## bare Pt(111), reaction HfCl4 → HfCl3* + Cl* at a full inhibitor layer of pyridine (bound by pyridine → C5H4N* + ½ H2; 4.2 per nm²), less one molecule per cell,, 1.67 nm² cell
r2SCAN+rVV10 results
remark: the inhibitors move aside, over an unknown barrier
Bader atomic charge of the Pt atom taking part in the reaction, at the transition state: 0.03 e
Bader atomic charge of the Hf atom taking part in the reaction, at the transition state: 2.28 e
Bader atomic charge of the Cl atom taking part in the reaction, at the transition state: -0.46 e